DFT results

| compound | symmetry | case | functional | remark | result |
|---|---|---|---|---|---|
| the reaction cyclo[CH2CH2CH2CHCH2CH2CHCH]* → cod* + H* on Rh(111) | - | cod: 1,5-cyclooctadiene | optB88-vdW//rev-vdW-DF2 | the same calculation in rev-vdW-DF2 missed its lab check | activation barrier from the adsorbed reactant 0.51 eV |
| IGZO | P2/m | Au$_\text{i}$, ordered cations, minimum-energy point on the diffusion path | HSE06 | depends on the cell's size; a rival form or path lies close; not checked against measurements | lowest principal value of the elastic dipole (positive if it expands the crystal) (charge +1, Fermi level at the valence band top) 20.3 eV; middle principal value of the elastic dipole (positive if it expands the crystal) (charge +1, Fermi level at the valence band top) 31.2 eV; highest principal value of the elastic dipole (positive if it expands the crystal) (charge +1, Fermi level at the valence band top) 35.9 eV |